GGA-PBEsol run on ordered Hf0.5Zr0.5O2, 2D slab finished: electron effective mass = 1.41 m_0